HSE06 ΔSCF on r2SCAN+rVV10 geometries run on amorphous Al2O3 with 7.2 OH per nm², C atom (bonded to 3 H and C; one of 3 alike) of intact adsorbed (3-aminopropyl)triethoxysilane, coverage 0.45 per nm² (remark: its lab check passed, but had no case like this; one small patch, and a learned potential made the glass; the surface is metastable, as it has a lower form) finished: C 1s BE (vs. E_vac of the adsorbate-free surface, one-point calibration to experiment) = 290.37 eV
r2SCAN ΔSCF on r2SCAN+rVV10 geometries run on (101) surface of α-cristobalite SiO2 with OCH3 at a coverage of 4.9 nm⁻², surface C atom (bonded to 3 H, and to Cl of the adsorbate; 0.4 Å above the adsorbate-free surface's top heavy atom) beside reacted SiCl4 (split into Cl3Si (on O) and CH3Cl (with CH3 from the slab, with no bond to the surface)), coverage 0.61 per nm² (remark: its lab check passed, but had no case like this; other products may be lower) finished: C 1s BE (vs. E_vac of the adsorbate-free surface, one-point calibration to experiment) = 290.58 eV
HSE06 ΔSCF on r2SCAN+rVV10 geometries run on fluorinated (-111) surface of monoclinic HfO2 with 18.3 F atoms per nm², C atom (bonded to 2 H, O and C; C-O 1.46 Å, C-C 1.50 Å) of intact adsorbed Si(OEt)4, coverage 0.76 per nm² (remark: its lab check passed, but had no case like this; the surface is metastable, as it has a lower form; a bond of the surface opens) finished: C 1s BE (vs. E_vac of the adsorbate-free surface, one-point calibration to experiment) = 292.97 eV